Computed values

## F–Si(100)(2×1) with one Si–F bond per dimer atom, C atom (in C2H6In; bonded to 3 H and In; one of 2 alike) of reacted InMe3 (split into C2H6FIn (with F from the slab, with no bond to the surface) and CH3 (on Si)), at a coverage of 0.85/nm²
PBEsol ΔSCF on r2SCAN+rVV10 geometries results
remark: not checked against measurements; other products may be lower
shift in carbon 1s binding energy from that of carbon bonded to 3 H and In in trimethylindium vapour: 0.35 eV

## pristine α-Al2O3(0001), surface O atom (bonded to 5 Al; 2.1 Å below the adsorbate-free surface's top heavy atom; one of 3 alike) beside reacted GeCl4 (split into Cl3Ge (on Al and O) and Cl (on Al)), at a coverage of 0.73/nm²
PBEsol ΔSCF on r2SCAN+rVV10 geometries results
remark: its lab check passed, but had no case like this; other products may be lower
EB(O 1s) (adsorbate-free surface E_vac = 0, calibrated to one experimental line): 536.01 eV
O 1s relative binding energy (substrate line set to zero): 0.55 eV

## amorphous InGaZnO_x (In/Ga/Zn molar ratio 3/1/1), 10 O atoms (those within 4 Å of the defect) at interstitial H (charge -1; as H on metal; nearest metals Zn at 1.6 Å, Zn at 1.7 Å, In at 2.6 Å, In at 2.7 Å and In at 3.5 Å)
r2SCAN results
remark: not checked against measurements; a learned potential made the glass; usually not the lowest form at this charge; includes a lasting rearrangement of the glass; without the cell's charged background, about 0.2 eV higher per unit of positive charge
mean initial-state O 1s core-level shift (CLS) in binding energy vs. the same atoms without the defect: -0.03 eV

## MgAuGa (P-62m), r2SCAN structure
PBEsol + Boltzmann transport with a constant mean free path results
remark: the same calculation in r2SCAN missed its lab check; the mean Hall coefficient's sign depends on the scattering that is assumed
weak-field ordinary Hall coefficient at 295 K with the magnetic field along the a axis: -0.208 ×10⁻¹⁰ m³/C
weak-field ordinary Hall constant at 295 K for a c-axis field (positive if hole-like): -0.139 ×10⁻¹⁰ m³/C
orientation-averaged normal Hall coefficient at 295 K (low field, negative for n-type conduction): -0.185 ×10⁻¹⁰ m³/C

## a free-standing (011) film of 8 cation layers cut from polar orthorhombic (Pca21) ZrO2, polar axis c, at +3% biaxial strain, with 1 × (OH⁻ added on the positive face and H⁺ added on the negative face) per 40 Å² cell
r2SCAN+rVV10 results
remark: not checked against measurements
in-plane stress σ along the 5.43 Å cell vector (bulk reference at the same strain, + tensile, − compressive): 9.44 GPa
bulk in-plane stress normal to the 5.43 Å cell axis at the film's strain (negative if compressive): 8.46 GPa
absolute in-plane shear stress of the equally strained bulk along the 5.43 Å lattice vector: 0.01 GPa

## gaseous MoMeCl2, name: dichloro(methyl)molybdenum
ωB97M-V//ωB97X-D3(BJ) results
remark: not checked against measurements
vertical IE: 8.69 eV
adiabatic ionisation energy: 8.46 eV
EA_v: 1.39 eV
adiabatic EA: 2.11 eV
vertical detachment energy (VDE) of the anion: 2.63 eV

## gas-phase reaction Ru(chd)(CO)2 + B(OH)(OSiH3)2 → RuH(OB(OSiH3)2)(chd)(CO)2, second reactant: a molecular model of boron's hydroxyl; surface modeled: silica; chd: 1,3-cyclohexadiene
ωB97X-D3(BJ) results
Hirshfeld charge of Ru in the first reactant: 0.30 e
internuclear distance of the reacting H–O bond in the second reactant: 0.96 Å
Mayer bond order (MBO) of the reactive H–O bond in the second reactant: 0.91

## missing O atom near the interface of amorphous HfO2 with amorphous InGaZnO4, 1.5 Å into the amorphous HfO2 from interface 2, total charge +1, reaction: H in the O vacancy → the vacancy + H on a nearby anion
HSE06 results
remark: one path at one site in one model; not checked against measurements
energy barrier from the initial state to the transition state: 1.08 eV
activation energy for the reverse reaction, Ea,r: 0.92 eV
reaction energy: 0.16 eV

## gallium zinc oxide (amorphous, 2 Ga per 1 Zn), O atom (of a hydroxyl; neighbours Ga at 1.86 Å (which has 4 O), Zn at 1.93 Å (4 O); H at 1.001 Å; 1.0 Å from the defect) at interstitial H (charge +1; as a hydroxyl; nearest metals Zn at 2.3 Å, Ga at 2.4 Å, Zn at 2.6 Å, Zn at 2.8 Å and Ga at 3.1 Å)
r2SCAN results
remark: not checked against measurements; a learned potential made the glass; without the cell's charged background, about 0.2 eV higher per unit of positive charge; with the core hole its sign may differ
O 1s binding energy shift in the initial-state approximation, relative to the O mean in the pristine film: 0.44 eV
initial-state O 1s core-level binding energy shift relative to the same atom in the defect-free structure: 0.89 eV

## HfSiO4 (I41/amd), interstitial Mg, with the pure elements as reservoirs
r2SCAN with HSE06 band edges results
remark: a lower state may be missing; not checked against measurements
defect formation energy with EF halfway between the VBM and CBM: 0.49 eV
lowest-formation-energy charge state at midgap: 2 e

## H-covered GaN(0001)-(2×2) surface with N adatoms, neutral In atom on Ga's site, 1.05 nm² simulation cell
RPBE//r2SCAN+rVV10 results
remark: r2SCAN+rVV10 missed its lab check
segregation energy from the fifth atomic layer to the top atomic layer (a covered site) (negative if favourable): -0.23 eV
segregation energy from the fifth atomic layer to the top atomic layer (a site that bears an adatom) (negative if favourable): -0.61 eV
fifth-to-third atomic layer segregation energy ΔE_seg (negative when energetically favored): -0.66 eV

## intrinsic stacking fault on (1 1 1) with displacement vector 1/6[1 1 -2] in fcc Cu
LAK + Landauer transport results
remark: the same calculation in r2SCAN missed its lab check
Sharvin-corrected specific resistance: 0.0543 fΩ m²
⟨R⟩, average electron reflection probability: 5.72 %
area-normalized Landauer conductance: 1.054 ×10¹⁵ S/m²

## indium zinc oxide (amorphous, 1 In per 5 Zn), O atom (bonded to 1 In and 3 Zn; 2.71 Å from the defect) at interstitial H (charge -1; as H on metal; nearest metals Zn at 1.7 Å, Zn at 1.9 Å, In at 2.5 Å, Zn at 2.6 Å and Zn at 2.7 Å)
r2SCAN results
remark: such values missed their lab check; a learned potential made the glass; usually not the lowest form at this charge
electric quadrupole coupling constant C_Q of the O-17 nucleus: -2.19 MHz
EFG tensor asymmetry: 0.41

## the gas-phase reaction Cu(iPr-amd) → Cu(CH3) + CH3CH(CH3)NC(CH3)NCHCH3, iPr-amd: N,N'-diisopropylacetamidinate
transition-state theory on ωB97M-V//PBE0-D3(BJ) with Lindemann falloff results
remark: this method missed its lab check on main-group rates; the saddle lies below the separated products
lg(k/s⁻¹) at 300 °C in 100 Pa of N2: 2.9

## clean NiAl(110) surface, N atom (bonded to 2 C and Hf; one of 2 alike) of intact adsorbed HfCp(NMe2)3, at a coverage of 1.08/nm²
PBEsol ΔSCF on r2SCAN+rVV10 geometries results
remark: its lab check passed, but had no case like this; the hole is probably overscreened in this small cell; a charge-transfer final state, so the main line may lie higher
binding energy of the N 1s photoemission line (zero at the Fermi level, calibrated using one measured line): 399.17 eV

## Co(CH2CHCH2)(CO)2 adsorbed on Co(0001)
RPBE//rev-vdW-DF2 results
remark: the same calculation in rev-vdW-DF2 missed its lab check
E_f (vs. Co(s), CH4(g), H2O(g), H2(g)): 7.35 eV